DFT results

HSE06 gives a vacancy on an O site with F incorporated, near the interface of Al<sub>2</sub>O<sub>3</sub> on In<sub>0.5</sub>Ga<sub>0.5</sub>As(001) with As termination (depth 2.8 Å into a-Al<sub>2</sub>O<sub>3</sub> above interface 1, the upper In<sub>0.5</sub>Ga<sub>0.5</sub>As(001) face with As termination) (remark: one site in one model; not checked against measurements) an E<sub>b</sub> (>0 bound) vs. interstitial F at 4.9 Å in a-Al<sub>2</sub>O<sub>3</sub>, E<sub>F</sub> = E<sub>VBM</sub>(In<sub>0.5</sub>Ga<sub>0.5</sub>As) of 2.08 eV, an E<sub>b</sub> (>0 bound) vs. interstitial F at 4.9 Å in a-Al<sub>2</sub>O<sub>3</sub>, E<sub>F</sub> at mid-gap of In<sub>0.5</sub>Ga<sub>0.5</sub>As of 1.56 eV and a F passivation (binding) energy vs. interstitial F at 4.9 Å depth in amorphous Al<sub>2</sub>O<sub>3</sub>, E<sub>C</sub> − E<sub>F</sub> = 0 in In<sub>0.5</sub>Ga<sub>0.5</sub>As, positive if bound of 1.04 eV.